{"formula": "amorphous In-Ga-Zn-O (In:Ga:Zn = 10:1:1)", "case": "In atom (bonded to 4 O at 2.04 to 2.17 Å), defect-free quenched configuration #2", "xc": "HSE06 on r2SCAN geometries", "remark": "such values missed their lab check, which had only other elements; a learned potential made the glass", "QCC C_Q for In-115 [MHz]": 274}
{"formula": "amorphous In-Ga-Zn oxide (In:Ga:Zn = 3:1:2)", "case": "In atom (with a share of the trapped electrons; neighbours O at 2.19, 2.19 and 2.23 Å; H at 2.33 Å; nearest metal In at 3.02 Å; 2.1 Å from the defect) at an O vacancy holding one H (charge -1; as H on metal; the missing O was bonded to 2 In, 1 Ga and 1 Zn; nearest metals Zn at 1.9 Å, Ga at 2.0 Å, In at 2.1 Å, In at 2.4 Å and Ga at 3.4 Å)", "xc": "HSE06 on r2SCAN geometries", "remark": "such values missed their lab check, which had only other elements; a learned potential made the glass; it may ionize in a larger cell; metals trap two of the electrons, and in HSE06 such forms are almost never as stable as charge +1; the sign means little, as η is near 1", "QCC C_Q for In-115 [MHz]": -161, "quadrupolar asymmetry parameter ηQ": 0.95}
{"formula": "amorphous In-Ga-Zn-O (In:Ga:Zn = 1:3:2)", "case": "In atom (with a share of the trapped electrons; neighbours O at 2.14, 2.20 and 2.23 Å; nearest metal Ga at 2.60 Å; 2.33 Å from the defect) at an O vacancy holding one H (charge -1; as H on metal; the missing O was bonded to 1 In, 1 Ga and 1 Zn; nearest metals Zn at 1.8 Å, In at 2.3 Å, Ga at 2.8 Å, Zn at 3.2 Å and Ga at 3.5 Å)", "xc": "LAK on r2SCAN geometries", "remark": "such values missed their lab check, which had only other elements; a learned potential made the glass; metals trap two of the electrons, and in HSE06 such forms are almost never as stable as charge +1; includes a lasting rearrangement of the glass", "QCC C_Q for In-115 [MHz]": -479, "quadrupolar asymmetry parameter ηQ": 0.03}
{"formula": "amorphous InGaZnO4 (cooled at 3 K/ps)", "case": "In atom (bonded to 6 O; 3.60 Å from the defect) at interstitial H (charge +1; as a hydroxyl; nearest metals Ga at 2.3 Å, Ga at 2.7 Å, In at 2.8 Å, Zn at 2.9 Å and In at 3.0 Å)", "xc": "r2SCAN", "remark": "such values missed their lab check, which had only other elements; a learned potential made the glass; includes a lasting rearrangement of the glass", "QCC C_Q for In-115 [MHz]": 202, "quadrupolar asymmetry parameter ηQ": 0.43}
{"formula": "amorphous In-Ga-Zn-O (In:Ga:Zn = 4:1:1)", "case": "In atom (bonded to 5 O; 2.59 Å from the defect) at interstitial H (charge -1; as a hydroxyl; nearest metals Ga at 2.4 Å, In at 2.6 Å, In at 2.7 Å, In at 2.8 Å and In at 3.2 Å)", "xc": "HSE06 on r2SCAN geometries", "remark": "such values missed their lab check, which had only other elements; a learned potential made the glass; metals trap two of the electrons, and in HSE06 such forms are almost never as stable as charge +1; includes a lasting rearrangement of the glass", "QCC C_Q for In-115 [MHz]": 298}
{"formula": "amorphous In-Ga-Zn-O (In:Ga:Zn = 2:3:1)", "case": "In atom (bonded to 5 O; to 6 O without the defect; 2.18 Å from the defect) at an O vacancy (charge +2; the missing O was bonded to 1 In and 2 Ga; nearest metals In at 2.2 Å, Ga at 2.2 Å, Ga at 2.3 Å, In at 3.4 Å and Zn at 3.4 Å)", "xc": "HSE06 on r2SCAN geometries", "remark": "such values missed their lab check, which had only other elements; a learned potential made the glass", "QCC C_Q for In-115 [MHz]": -200}
{"formula": "amorphous oxide of In and Zn in the atomic ratio 5:1", "case": "In atom (bonded to 6 O; 3.04 Å from the defect) at interstitial H (charge -1; as H on metal; nearest metals In at 1.8 Å, In at 2.6 Å, In at 2.7 Å, In at 3.0 Å and In at 3.1 Å)", "xc": "r2SCAN", "remark": "such values missed their lab check, which had only other elements; a learned potential made the glass; usually not the lowest form at this charge", "QCC C_Q for In-115 [MHz]": -185, "quadrupolar asymmetry parameter ηQ": 0.21}
{"formula": "amorphous In-Ga-Zn-O (In:Ga:Zn = 2:2:1)", "case": "In atom (bonded to 5 O at 2.09 to 2.22 Å), defect-free quenched configuration #4", "xc": "HSE06 on r2SCAN geometries", "remark": "such values missed their lab check, which had only other elements; a learned potential made the glass", "QCC C_Q for In-115 [MHz]": 131}
{"formula": "amorphous In-Ga-Zn-O (In:Ga:Zn = 2:1:1)", "case": "In atom (bonded to 6 O; 3.03 Å from the defect) at interstitial H (charge -1; as a hydroxyl; nearest metals Zn at 2.5 Å, Ga at 2.8 Å, In at 2.8 Å, In at 3.0 Å and In at 3.0 Å)", "xc": "r2SCAN", "remark": "such values missed their lab check, which had only other elements; a learned potential made the glass; it may ionize in a larger cell; metals trap two of the electrons, and in HSE06 such forms are almost never as stable as charge +1", "QCC C_Q for In-115 [MHz]": 180, "quadrupolar asymmetry parameter ηQ": 0.62}
{"formula": "amorphous In-Ga-Zn-O (In:Ga:Zn = 5:1:3)", "case": "In atom (bonded to 6 O; 3.94 Å from the defect) at an O vacancy holding one H (charge -1; as H on metal; the missing O was bonded to 1 Ga and 2 Zn; nearest metals Zn at 2.0 Å, Zn at 2.0 Å, Ga at 2.1 Å, In at 2.6 Å and Ga at 3.3 Å)", "xc": "LAK on r2SCAN geometries", "remark": "such values missed their lab check, which had only other elements; a learned potential made the glass; metals trap two of the electrons, and in HSE06 such forms are almost never as stable as charge +1", "QCC C_Q for In-115 [MHz]": 142}
{"formula": "amorphous oxide of In and Zn in the atomic ratio 1:1", "case": "In atom (bonded to 6 O; to 5 O without the defect; 2.04 Å from the defect) at an O vacancy holding one H (charge +1; as H on metal; the missing O was bonded to 3 In and 1 Zn; nearest metals In at 2.0 Å, In at 2.3 Å, In at 2.5 Å, Zn at 2.6 Å and Zn at 2.6 Å)", "xc": "LAK on r2SCAN geometries", "remark": "such values missed their lab check, which had only other elements; a learned potential made the glass", "QCC C_Q for In-115 [MHz]": -153}
{"formula": "a-In2O3", "case": "In atom (bonded to 5 O at 2.04 to 2.22 Å), defect-free quenched configuration #2", "xc": "r2SCAN with semicore states", "remark": "such values missed their lab check, which had only other elements; a learned potential made the glass", "QCC C_Q for In-115 [MHz]": -204}
{"formula": "amorphous oxide of In and Ga in the atomic ratio 2:1", "case": "In atom (bonded to 6 O at 2.10 to 2.29 Å), defect-free quenched configuration #2", "xc": "r2SCAN with semicore states", "remark": "such values missed their lab check, which had only other elements; a learned potential made the glass; the sign means little, as η is near 1", "QCC C_Q for In-115 [MHz]": 151}
{"formula": "amorphous In-Ga oxide (In:Ga = 1:1)", "case": "In atom (bonded to 6 O at 2.14 to 2.23 Å), defect-free, quenched sample 3", "xc": "r2SCAN", "remark": "such values missed their lab check, which had only other elements; a learned potential made the glass; the sign means little, as η is near 1", "QCC C_Q for In-115 [MHz]": -102, "quadrupolar asymmetry parameter ηQ": 0.93}
{"formula": "amorphous In-Ga oxide (In:Ga = 3:1)", "case": "In atom (bonded to 6 O; 3.78 Å from the defect) at an O vacancy (charge +2; the missing O was bonded to 2 In and 2 Ga; nearest metals In at 2.2 Å, Ga at 2.4 Å, In at 2.5 Å, Ga at 2.6 Å and Ga at 3.4 Å)", "xc": "r2SCAN", "remark": "such values missed their lab check, which had only other elements; a learned potential made the glass; includes a lasting rearrangement of the glass", "QCC C_Q for In-115 [MHz]": 167, "quadrupolar asymmetry parameter ηQ": 0.61}
{"formula": "amorphous In-Ga-Zn-O (In:Ga:Zn = 3:1:1)", "case": "In atom (bonded to 5 O; 2.71 Å from the defect) at interstitial H (charge -1; as a hydroxyl; nearest metals In at 2.7 Å, In at 2.7 Å, In at 2.9 Å, In at 3.0 Å and Ga at 3.0 Å)", "xc": "r2SCAN", "remark": "such values missed their lab check, which had only other elements; a learned potential made the glass; metals trap two of the electrons, and in HSE06 such forms are almost never as stable as charge +1", "QCC C_Q for In-115 [MHz]": 271, "quadrupolar asymmetry parameter ηQ": 0.68}